## beta-Si3N4, Sc_{Si}, charge -1, no free-carrier scattering, averaged over directions
r2SCAN + T-matrix and Boltzmann transport results
remark: this method missed its lab check on dopants that give free carriers; the defect's scattering is probably a little low; this method makes the pure crystal's conductivity far too high
lattice thermal conductivity (LTC) with 1 × 10^17 defects/cm^3 at T = 300 K: 204 W m⁻¹ K⁻¹
phonon thermal conductivity at 300 K and a defect density of 1 × 10¹⁸ cm⁻³: 198 W m⁻¹ K⁻¹
κ_lat(300 K) at a defect concentration of 1×10¹⁹ cm⁻³: 160 W m⁻¹ K⁻¹
lattice thermal conductivity at 300 K for a defect concentration of 1 × 10²⁰ cm⁻³: 80.7 W m⁻¹ K⁻¹

## clean m-ZrO2(-111), reaction Zr* + SiCl4(g) → [1 Si in Zr's place]* + ZrCl4(g) at a top Zr atom (originally bonded to 6 O), 1.33 nm² cell
rev-vdW-DF2//r2SCAN+rVV10 results
remark: not checked against measurements
ΔE of the conversion reaction: 0.85 eV

## amorphous InGaZnO4 of low density (4.75 g/cm³), O atom (bonded to 1 In, 1 Ga and 1 Zn at 1.82 to 2.03 Å), defect-free, quenched sample 7
r2SCAN with semicore states results
remark: such values missed their lab check; a learned potential made the glass
¹⁷O quadrupolar coupling constant C_Q: 6.22 MHz

## the reaction SiF2* → SiF* + F* on Mo(321)
harmonic transition-state theory on rev-vdW-DF2 results
remark: this method missed its lab check on barriers
log10 of the forward rate constant in s⁻¹ at 200 °C: 11.2
log10 of the forward rate constant in s⁻¹ at 300 °C: 11.5
log10 of the forward rate constant in s⁻¹ at 400 °C: 11.7
log10 of the site-normalized backward rate constant in s⁻¹ at unit coverages, 300 °C: 3.6
log10 γ at 300 °C, γ = reaction probability per gas-surface collision: 0.0

## amorphous SiO2 between Mo(110) electrodes with 1.8 more O per nm², O atom (bonded to 1 Si at 1.60 Å and 1 Mo at 1.95 Å with an angle of 151°; 2.0 Å into the amorphous SiO2 from the electrode's outer plane) in a stack
r2SCAN ΔSCF results
remark: atoms' shifts narrowly missed their lab check; one small model of the interface; the stack has a lower, rebuilt form; the shift's zero is unsure by a few tenths of an eV
O 1s BE shift (reference: mean peak position in amorphous SiO2, 3–5.5 Å from the metal): -1.95 eV

## NiSi (Pnma), dissolved Na, rich limits set by the pure elements or spontaneous vacancies, ignoring other compounds
RPBE on r2SCAN geometries results
remark: not checked against measurements
activation energy for interstitial diffusion at equilibrium under Ni-rich conditions, referenced to the most stable site: 4.59 eV
activation energy for interstitial diffusion at equilibrium under Si-rich conditions, referenced to the most stable site: 3.67 eV

## tetragonal (P42/nmc) Hf0.5Zr0.5O2 co-doped with 9.38 at.% Al and 9.38 at.% P (cation basis), stress-free, one quasi-random Hf13Zr13Al3P3O64 cell
r2SCAN+rVV10 results
remark: not checked against measurements; the tetragonal cell is distorted, and is tetragonal only on average
min(apc, bpc, cpc): 4.965 Å
intermediate edge length of the pseudocubic cell: 5.091 Å
max(apc, bpc, cpc): 5.170 Å

## zincblende BP (F-43m), Ni_{B}
r2SCAN with HSE06 band edges results
remark: such peaks were too low in GaN; this method missed its lab check on levels
emission peak energy for radiative hole capture in charge state -1: 1.19 eV

## hydrogenated amorphous silicon carbonitride (SiCN:H) with 39% H (modelled as Si36N22C28H54), reaction Si-N + H2O → Si-OH + H-N of one molecule with one Si-N bond, at one 1.77 Å bond picked for a low transition state, with the attacked Si bonded to 2 N and 2 C, and the leaving N to 1 H and 2 Si at angles of 116° and 118° to the bond
PBE0-D3(BJ) on r2SCAN+rVV10 geometries results
remark: the glass is a bond-switching model; leaves out any barrier to the bond's final parting
calculated HOMO–LUMO gap of the transition-state cell at Γ: 5.54 eV

## bcc Nb(110) / bcc Mo(110) junction, listed from the bottom up, strained by up to 2.4%, close-packed rows parallel
PBEsol results
remark: the same calculation in r2SCAN missed its lab check; an idealized interface
work of adhesion of Mo on Nb: 5.79 J/m2

## MoOCl4 adsorbate on a hydroxylated TiO2(001) anatase surface with a terminal OH coverage of 4.7 per nm², coverage 0.78 per nm², intact
r2SCAN+rVV10 results
remark: the real surface's reconstruction is left out
d_min(Mo_ads-O_surf): 2.35 Å
closest H···Cl hydrogen-bonding contact, surface O-H as donor: 2.53 Å
largest change in Mo–Cl bond distance upon adsorption: 0.052 Å
largest change in Mo–O bond distance upon adsorption: 0.003 Å

## first-order saddle point on the gas-phase potential energy surface for SiCl3(CH2CH2CH3) + Si(NH2)4 → Si(NH2)3(NHSiCl2(CH2CH2CH3)) + HCl, singlet path, step 2 of 2; second reactant: a molecular model of an amino group; surface modeled: silicon nitride
ωB97X-D3(BJ) results
magnitude of the imaginary wavenumber: 229 1/cm
Hirshfeld charge of the first reactant fragment: -0.23 e

## Σ = 33 (441)[1-10] symmetrical tilt GB in CsCl-type RuAl
RPBE results
remark: not checked against measurements; may not be converged
work of separation per unit area: 2.91 J/m2

## YF3(010), reaction Y* + 3 F* + 2 Ga(NMe2)3(g) → Y vacancy + YF(NMe2)2(g) + 2 GaF(NMe2)2(g) at a top Y atom (originally bonded to 8 F), 1.66 nm² cell
RPBE//r2SCAN+rVV10 results
remark: r2SCAN+rVV10 missed its lab check on which materials etch
overall reaction energy, normalised to the number of atoms removed: 4.59 eV

## scandium-doped ZrO2 in the polar Pca2_1 phase, Sc on 6.25% of cation sites with compensating V_O on 1.56% of O sites, (001) film at -1% biaxial strain, one quasi-random Zr30Sc2O63 cell, uniform polarization reversal with oxygen crossing the cation planes, through Pbcm
r2SCAN+rVV10 results
average anion displacement relative to the cations: 0.703 Å
Z* of an anion averaged over its travel: -1.98 e

## gaseous Al(SH)3⁺, doublet, cation of: tris(sulfanyl)aluminium
ωB97X-D3(BJ) results
shortest centre–ligand Al–S bond distance: 2.110 Å
longest Al–S distance from the central atom to a ligand: 2.224 Å
smallest S–Al–S bond angle: 82 °
widest angle at aluminum between two Al–S bonds: 141 °

## bare W(110), tetrakis(dimethylamido)hafnium adsorbed on a full inhibitor layer of 1,3-dimethylimidazol-2-ylidene (bound by IMe → C5H7N2* + ½ H2; 3.4 per nm²), less one molecule per cell,, 1.48 nm² cell
transition-state theory on r2SCAN+rVV10 results
remark: not checked against measurements; with estimated vibrations
Arrhenius activation energy for molecular desorption (250 °C): 0.92 eV
log10 of the prefactor of molecular desorption in s⁻¹ at 250 °C: 19.1
common logarithm of k_des in s⁻¹ for the molecularly adsorbed species leaving intact at 150 °C: 8.1
common logarithm of k_des in s⁻¹ for the molecularly adsorbed species leaving intact at 250 °C: 10.2
common logarithm of k_des in s⁻¹ for the molecularly adsorbed species leaving intact at 350 °C: 11.6

## TiSi2 (Fddd), self-supporting film (orientation (001), thickness 0.43 nm), with a the shortest axis and c the longest, 2 atomic layers
PBEsol on rescaled r2SCAN geometries results
density of states at the Fermi level: 0.916 states/(eV atom)

## rutile GeO2 (P4_2/mnm), N_{O}, neutral, 1 unpaired electron, 1e20 defects/cm³, 300 K, relaxation-time approximation
PBEsol (partly with r2SCAN force constants) + T-matrix and Boltzmann transport results
remark: the same calculation in r2SCAN missed its lab check; leaves out scattering by the defect's spin or reorientation
vibrational frequency below which modes carry 50% of the phonon heat flux: 4.0 THz
phonon mean free path at 50% cumulative thermal conductivity: 59 nm

## amorphous 10:1:1 indium-gallium-zinc oxide, 12 O atoms (those within 4 Å of the defect) at an O vacancy holding one H (charge +1; as H on metal; the missing O was bonded to 2 In, 1 Ga and 1 Zn; nearest metals In at 2.1 Å, Zn at 2.2 Å, In at 2.2 Å, Ga at 2.4 Å and In at 3.6 Å)
r2SCAN results
remark: not checked against measurements; a learned potential made the glass; without the cell's charged background, about 0.2 eV higher per unit of positive charge
average initial-state O 1s core-level binding energy shift relative to the same atoms in the defect-free structure: 0.18 eV

## oxidative-addition intermediate in the homogeneous gas reaction between MoCl4 and N2H4 that produces Mo(NH2)2Cl4, triplet, with both the old and the new bonds
ωB97X-D3(BJ) results
interatomic distance for the N–N bond that undergoes cleavage: 1.43 Å
Mayer bond order of the N-N bond cleaved in the reaction: 1.01
distance between the Mo and N atoms that become bonded in the reaction: 2.15 Å
molybdenum-nitrogen bond order from Mayer analysis for the bond that the reaction forms: 0.48

## amorphous 1:2:1 indium-gallium-zinc oxide, Zn atom (bonded to 4 O; 3.71 Å from the defect) at an O vacancy holding two H (charge +2; as one H on metal and a hydroxyl; the missing O was bonded to 1 In, 2 Ga and 1 Zn; nearest metals Ga at 1.7 Å, Ga at 2.2 Å, In at 2.4 Å, Zn at 2.5 Å and Zn at 3.6 Å)
r2SCAN results
remark: not checked against measurements; a learned potential made the glass; without the cell's charged background, about 0.2 eV higher per unit of positive charge; with the core hole its sign may differ
Zn 1s binding energy shift without final-state effects, relative to the Zn average in the defect-free film: 0.07 eV
change in the atom's initial-state Zn 1s binding energy on introducing the defect: 0.28 eV

## La atom inserted into amorphous W2N, relaxed from the largest voids, mean over sites
RPBE on r2SCAN geometries results
remark: the same calculation in r2SCAN missed its lab check; a learned potential made the glass; other atoms move most in some hops; single hops understate the barrier to diffusion
activation energy of the lowest-barrier elementary jump: 3.15 eV
saddle-point solution energy of the lowest-barrier hop vs. bulk La: 2.05 eV

## layered hexagonal (held flat) GaN with Mg on 25% of the cation sites and Ta on 12.5% of the cation sites, stress-free, one quasi-random Ga30Mg12Ta6N48 cell
r2SCAN+rVV10 results
effective coordination number of nitrogen: 4.2
mean bond length of nitrogen atoms: 2.017 Å

## otherwise H-covered Si(001)-2×1, reaction SiH3CH3(g) → SiH2CH3* + H* (dissociative adsorption) at the two atoms of one dimer (bare Si and bare Si), 2.36 nm² cell
transition-state theory on HSE06-D3(BJ)//r2SCAN+rVV10 with a CCSD(T) cluster correction results
remark: r2SCAN+rVV10 missed its lab check on barriers
log10 k (s⁻¹) for barrier crossing from the adsorbed state, 800 °C: 10.4
log10 k (s⁻¹) for barrier crossing from the adsorbed state, 1000 °C: 10.6

## Si-terminated NiSi2(111) slab with one Zn atom substituted for Si in its uppermost atomic plane
rev-vdW-DF2 results
remark: this method missed its lab check on pure metals
Zn_Si defect formation energy with chemical potentials from solid Zn and solid Si: -0.03 eV
E_seg (vs. equivalent site 4.6 Å deep, negative when this site is preferred): 0.27 eV

## monoclinic (P21/c) HfO2 with La on 12.5% of the cation sites and W on 6.25% of the cation sites, stress-free, one quasi-random Hf26La4W2O64 cell
r2SCAN+rVV10 results
remark: the monoclinic phase is strongly distorted
ρ: 9.443 g cm⁻³
effective polar vibrational mode frequency: 264 1/cm

## orthorhombic (Pca2_1) Hf0.5Zr0.5O2(001) ferroelectric capacitor with W(110) electrodes at zero bias, 8 cation planes thick, ordered alloy, bcc W strained to fit the film, abrupt single-domain model, polarization counted from cubic fluorite, with Ti in place of all the outermost cations at its top interface, at the bottom electrode
LDA on r2SCAN+rVV10 geometries results
remark: the same calculation in r2SCAN+rVV10 missed its lab check; includes any change in the interface's bonding
ΔΦB for electrons (P away from electrode − P toward electrode): -0.23 eV

## gaseous Fe(CO)3(NCMe), name: (acetonitrile)tricarbonyliron
ωB97M-V//ωB97X-D3(BJ) results
Fe 3d contribution to the orbital occupied by the extra electron at the optimized anion geometry: 53 %
C 2p contribution to the orbital occupied by the extra electron at the optimized anion geometry: 26 %
O 2p contribution to the orbital occupied by the extra electron at the optimized anion geometry: 9 %
fraction of the relaxed anion's excess-electron orbital outside the occupied free-atom shells: 5 %
RMS radius of the excess-electron orbital in the relaxed anion: 1.9 Å

## gas-phase reaction Al(CH3CH(CH2)CH3)2Cp → AlH(CH3CH(CH2)CH3)Cp + CH3C(CH2)CH3
transition-state theory on r2SCAN-D4//PBE0-D3(BJ) with Lindemann falloff results
remark: the same calculation in ωB97M-V missed its lab check on main-group rates
log10(k/s⁻¹) at 300 °C and 100 Pa N2: 2.4

## clean (111) surface of copper, P atom (bonded to 3 H, and to Cu of the surface) of intact adsorbed PH3, coverage 1.14 per nm²
RPBE ΔSCF on r2SCAN+rVV10 geometries results
remark: its lab check passed, but had no case like this
P 2p3/2 BE (vs. EF, one-point calibration to experiment): 130.98 eV

## L12 LaTl3 (Pm-3m)
r2SCAN + Boltzmann transport with electron-phonon scattering results
remark: this method missed its lab check on Hall coefficients for a constant mean free path
initial slope dρ_H/dB of the ordinary Hall resistivity at 295 K (negative if electron-like): -3.10 ×10⁻¹⁰ m³/C
295 K carrier Hall mobility (phonon scattering only): 14 cm² V⁻¹ s⁻¹